Ge, Ru at a substitutional site (RuGe), at the measured lattice, charge -1, spin 1/2, about C3v symmetry, nucleus: Ge with 4 Ge at 2.45 Å, 4.08 Å from the atom with the most spin, mean of 3 alike; PBEsol on HSE06 geometries (remark: sensitive to the k-mesh); net spin within the atom's Voronoi cell 0.025 electrons
bixbyite Y₂O₃, Ni incorporated on the Y sublattice (NiY), 6-coordinate Y site, mean Y–O bond length 2.28 Å, spin-only moments 2 μB (charge -1) and 1 μB (charge -2), charge -1 in a higher-lying local minimum; hybrid DFT (HSE06) (remark: the host also self-traps holes; such energies were too low in their lab check); vertical optical emission energy, defect to valence band, charge -2 before capture 2.87 eV
4H-SiC [P63mc], Zn on Si's site, 4H polytype, hexagonal (h) Si site, charge -1, 1 unpaired electron, no free-carrier scattering, 1e20 defects/cm³, 300 K, relaxation-time approximation; r2SCAN + T-matrix and Boltzmann transport (remark: this method missed its lab check on dopants that give free carriers; the defect's scattering is probably a little low; leaves out scattering by the defect's spin or reorientation; rough, as its electronic state depends on the k-points); frequency up to which the spectral thermal conductivity integrates to 50% of κ_lat 2.6 THz; phonon MFP Λ at κ_cum/κL = 50% 1700 nm
TiC [#225], Sc incorporated on the Ti sublattice (ScTi); optB86b-vdW on r2SCAN geometries (remark: not checked against measurements); Sc impurity formation energy, referenced to bulk Sc and bulk Ti 1.24 eV
reaction Zr(cyclo[CCHCHCHCH])(Cp)* → Zr(Cp)* + cyclo[CCHCHCHCH]* on Al-terminated D023-ZrAl3(110); RPBE//rev-vdW-DF2 (remark: an adsorbate's ring lies on the surface, and has nearly left its metal); activation barrier relative to the adsorbed reactant 0.78 eV
clean Pt(111), ordered monolayer of the carboxylic acid C8H8O2 (R-COOH → RCOO* + ½ H2, R = benzyl), molecules packed at 4.28 per nm², 2 to a cell; optB88-vdW on rev-vdW-DF2 geometries (remark: not checked against measurements; noisy by about 0.05 eV); surface work function prior to functionalisation 5.98 eV
monoclinic ZrO₂, pair made of Hf incorporated on the Zr sublattice and Ge incorporated on the Zr sublattice (HfZr–GeZr), charge +1, spin 1/2, about C1 symmetry, nucleus: O with 1 Ge at 1.92 Å, 1 Hf at 2.26 Å and 2 Zr at 2.28 to 2.79 Å, 2.46 Å from the atom with the most spin; r2SCAN on HSE06 geometries (remark: in a test radical the isotropic part was over 25% off the all-electron value); isotropic ¹⁷O hyperfine constant A_iso -21.2 MHz; ¹⁷O anisotropic HFCC A_aniso (A∥ = A_iso + 2A_aniso) -19.2 MHz
the reaction H2O* → OH* + H* on Ru(0001) precovered with 9.8 CO per nm², 1.02 nm² cell; harmonic transition-state theory on r2SCAN+rVV10//rev-vdW-DF2 (remark: the same calculation in rev-vdW-DF2 missed its lab check on clean surfaces' barriers); log10 of the forward rate constant in s⁻¹ at 200 °C -0.5; log10 of the forward rate constant in s⁻¹ at 300 °C 1.9; log10 of the forward rate constant in s⁻¹ at 400 °C 3.6; log10 of the backward rate constant in site⁻¹ s⁻¹ at 300 °C and unit coverages 0.4
tetragonal SrTiO₃, Ag incorporated on the Ti sublattice (AgTi), charge -1, spin 1, about C1 symmetry, nucleus: O with 1 Ti at 1.88 Å, 1 Ag at 2.08 Å and 4 Sr at 2.59 to 2.92 Å, 2.08 Å from the atom with the most spin, mean of 3 alike; hybrid DFT (HSE06) (remark: some of the distortion may be the host's own); isotropic ¹⁷O hyperfine constant A_iso -39.9 MHz; ¹⁷O anisotropic HFCC A_aniso (A∥ = A_iso + 2A_aniso) -14.7 MHz; ¹⁷O NQCC -4.77 MHz; ηQ 0.05; net spin within the atom's Voronoi cell 0.171 electrons; spin-up minus spin-down s occupation in the atom's PAW sphere 0.011 electrons
one N₂ molecule on suspended single-layer hexagonal BN containing an 16-atom vacancy of four rings fused as in pyrene, with 10 edge atoms each passivated by a single H, side-asymmetric relaxed defect, upper side defined by convention; RPBE-D3(0) on r2SCAN+rVV10 geometries (remark: r2SCAN+rVV10 missed its lab check on the few such cases measured); upper-side physisorption binding energy, negative if binding is favourable -0.185 eV
(1̄11)-oriented monoclinic HfO₂ with a hydroxylated surface holding 2.3 terminal OH, 2.3 bridged OH and 2.3 H₂O per square nanometre, surface Hf atom (bonded to 6 O, and to O of the adsorbate; 1.9 Å below the adsorbate-free surface's top heavy atom) beside the adsorbed product of the step O-H* + Ti(OiPr)4 → O-Ti(OiPr)3* + iPrOH, θ = 0.76 nm⁻²; r2SCAN ΔSCF on r2SCAN+rVV10 geometries (remark: its lab check passed, but had no case like this; its calibration, in a metal, may not carry over; the product may have lower forms; less sure for a transition metal in a compound); Hf 4f7/2 binding energy (referenced to the vacuum level of the adsorbate-free surface, calibrated to one measured line) 20.93 eV
GaN, pair made of Mn incorporated on the Ga sublattice and As incorporated on the N sublattice (MnGa–AsN), charge 0, spin 2, about C3v symmetry, nucleus: Ga with 4 N at 1.94 to 2.01 Å, 4.55 Å from the atom with the most spin; hybrid DFT (HSE06) (remark: the isotropic part lacks core polarization); gallium-69 hyperfine parameter along the principal axis of weakest coupling 5.50 MHz; ⁶⁹Ga principal hyperfine coupling constant (second largest in magnitude) 5.50 MHz; ⁶⁹Ga A-tensor eigenvalue of largest magnitude 6.61 MHz